With PBEsol, we obtain for the Pb4SnS5 (100) surface (I4/m) (film 4.6 angstroms in thickness) an EA of 4.0 eV. Calculations on a (100) film of HfPd2Cu (approximately 8 Å in thickness, {110}-oriented in the parent tetragonal frame, lithium in place of the outermost copper) with r²SCAN yield a WF of 3.9 eV. With WC, we obtain for the La2ZnPtO6 (11-20) surface (R-3) (film 11.4 angstroms in thickness) a VBM depth below vacuum of 5.3 eV. Calculations on a sheet of NiNb2S4Se2 (C2/m) (1L) with r2SCAN+D3(BJ) yield an avg. NN distance rNN of 2.344 Å, a thickness between the outermost atoms of 3.417 Å, a cell parameter a of 3.319 Å and a b-axis lattice constant of 17.89 Å. Calculations on a tin substitutional on titanium in ZrTi2N (Cmmm) (1 of 18 replaced) with MACE-MPA-0 (machine-learned potential) yield a substitution energy E_sub of 1.5 eV. Calculations on the CaZn2Al2 (110) surface (P4/nmm) (film 4.1 angstroms in thickness) with PBEsol yield a surface energy σ of 1.1 J/m². With TASK, we obtain for Sc2C3N6 (R32) an electron effective mass m* of 0.99 m₀. Calculations on a tellurium substitutional on selenium (site 3 of 3) in ordered GeS0.5Se1.5 (Cm) (8.33% Te-doped) with r2SCAN+D3(BJ) yield a cell parameter a of 11.05 Å, a b-axis lattice constant of 6.088 Å, a c of 6.211 Å, an average distance from the dopant site to its 2 nearest neighbors of 2.570 Å and a relative change in volume per atom of 1.756 %. Calculations on Rh4Ni (Immm) with PBEsol yield a formation energy of 0.0 eV per atom. Calculations on CaMg2Hg3O6 (C2/m) with TASK yield a computed band-gap energy of 3.2 eV. Calculations on Zn substituting for Fe in Co2FeAl (Fm-3m) (1 in 8) with PET-OMat-S (machine-learned potential) yield a substitution energy E_sub of 0.3 eV. Calculations on a sheet of ordered WSe1.5Te0.5 (Pm) (1L) with rev-vdW-DF2 (remark: doubtful) yield a VBM depth below vacuum of 5.2 eV.